Crystal, Symmetry, System, Functional, Remark, E_surf [J/m2]
Ti5O(20-1) slab, C2/c, -, r2SCAN, -, 2.33
Rb5Ga12Ge14As8(110) slab, F-43m, -, r²SCAN+rVV10, -, 0.76
Fe6O7(001) slab, P1, -, r²SCAN+U+rVV10, -, 0.44
Os2GaAl3, Amm2, (113) surface, r2SCAN, may be polar, 2.25
BaHfZrOs3PtAl2(001) slab, Pmmn, -, r2SCAN, -, 0.19
Sr4WO7(100) slab, P2_1, -, r2SCAN, -, 0.91
LaBiAl2O6(110) slab, Cmc2_1, -, r2SCAN, -, 1.49
Ba3Sr3Bi2N2, P63/mmc, (10-12) surface, r²SCAN+rVV10, -, 0.74
χ-WCo3(10-10) slab, -, -, r2SCAN, -, 2.71
HgIn6Te4(110) slab, P-1, -, r²SCAN+rVV10, -, 0.40
PtTcP8F24, P-43m, (221) surface, r²SCAN+rVV10, perhaps lowered by a distortion, 0.08
CaAl3(0001) slab, P6_3/mmc, -, r2SCAN, -, 0.88